{"compound": "Ag2AlAuSc4", "space_group": "R-3m", "method": "PET-OMAD-S (machine-learned potential)", "ΔH_f [eV atom⁻¹]": -0.5}
{"compound": "F6SrZn2", "space_group": "C2/m", "method": "SevenNet-0 (machine-learned potential)", "ΔH_f [eV atom⁻¹]": -2.8}
{"compound": "AlAu2Y", "space_group": "Fm-3m", "method": "RPA@r²SCAN", "remark": "doubtful: it includes the strain energy of another functional's geometry", "ΔH_f [eV atom⁻¹]": -0.7}
{"compound": "CrNa3O4", "space_group": "I-42m", "method": "HSE06 hybrid DFT", "remark": "doubtful: it includes the strain energy of another functional's geometry", "ΔH_f [eV atom⁻¹]": -1.8}
{"compound": "InPdU", "space_group": "P-62m", "method": "GGA-PBEsol", "ΔH_f [eV atom⁻¹]": -0.1}
{"compound": "Al3NO7", "space_group": "R3m", "method": "HSE06 hybrid DFT", "ΔH_f [eV atom⁻¹]": -2.1}
{"compound": "Mg3O4Zn", "space_group": "R-3m", "method": "GGA-PBEsol", "ΔH_f [eV atom⁻¹]": -2.5}
{"compound": "Cd2GaLiTe4", "space_group": "I-42m", "method": "PBEsol+D3(BJ)", "ΔH_f [eV atom⁻¹]": -0.4}
{"compound": "C2LiS2", "space_group": "C2/m", "method": "DFT-LDA", "ΔH_f [eV atom⁻¹]": -0.1}
{"compound": "AgScTe2", "space_group": "I-42d", "method": "SCAN", "remark": "doubtful: it includes the strain energy of another functional's geometry", "ΔH_f [eV atom⁻¹]": -0.7}
{"compound": "Al3BN2P2", "space_group": "P3m1", "method": "PBEsol+D3(BJ)", "remark": "doubtful: it includes the strain energy of another functional's geometry", "ΔH_f [eV atom⁻¹]": -0.7}
{"compound": "C4Si3V", "space_group": "R3m", "method": "GGA-PBEsol", "ΔH_f [eV atom⁻¹]": -0.1}
{"compound": "Fe2NbS9Sr3", "space_group": "P-3m1", "method": "OFR2", "ΔH_f [eV atom⁻¹]": -1.1}
{"compound": "UCr2", "space_group": "Fd-3m", "method": "optPBE-vdW", "ΔH_f [eV atom⁻¹]": 0.2}
{"compound": "V3Fe", "space_group": "Pm-3n", "method": "OFR2", "ΔH_f [eV atom⁻¹]": -0.2}
{"compound": "AlYZn2", "space_group": "Fm-3m", "method": "HSE06 hybrid DFT", "ΔH_f [eV atom⁻¹]": -0.3}